Computed values

Calculations on Zn2V2Se3S3 (Pm) with LAK yield a calculated band gap of 0.00 eV.
With HSE06@PBE, we obtain for Cd6S2Se3Te (Pm) (+1.6% uniaxial strain along [001], other dimensions held) a calculated band gap of 1.00 eV.
With PBE0, we obtain for Pb5GeO8 (P-1) a calculated band gap of 4.02 eV.
Calculations on C18H12Br4 (P-1) (at 8 GPa) with r²SCAN+D3(BJ) yield a calculated band gap of 1.16 eV.
With HSE03, we obtain for IrPb (P63/mmc) a calculated band gap of 0.00 eV.
With HSE06 hybrid DFT, we obtain for Ru3Co4Sn2 (P-3m1) (remark: not the ground state) a calculated band gap of 0.00 eV.
With HSE06 hybrid DFT, we obtain for TiNbSn2As2 (P4mm) (+1.5% biaxial strain in the (001) plane) a calculated band gap of 0.00 eV.
Calculations on Sn7S2Se2Te3 (R-3m) (+2.4% biaxial strain in the (0001) plane) with DFT (PBEsol) yield a calculated band gap of 0.00 eV.
Calculations on C18H4F4N4Te4 (P-1) with HSE06+D3 yield a calculated band gap of 1.84 eV.
With r²SCAN+rVV10, we obtain for Nb2Ni (Cmmm) (Cmmm order) a calculated band gap of 0.00 eV.
With DFT-LDA, we obtain for Sn4S5Se2Te (P3m1) (-2.25% uniaxial strain along [11-20], other dimensions held) a calculated band gap of 0.00 eV.
Calculations on In4GaSb5 (I-4) with mBJ yield a calculated band gap of 0.37 eV. In the lab, Ga0.2In0.8Sb (alloy, F-43m) shows a band gap of 0.23 eV (polycrystal, 300 K, electrical and optical).